Computed values

formula & functional & remark & log_10 K (25 °C) \\
\hline
[GeF$_{5}$(OH)]²⁻ + HF ⇌ [GeF$_{6}$]²⁻ + H$_{2}$O in water & ωB97M-V/SMD//B3LYP-D4 with 12 explicit outer waters plus a DLPNO-CCSD(T) correction found without them & not checked against measurements, and ωB97M-V/SMD's mean absolute error on binding constants is 1.8 log units & 4.4 \\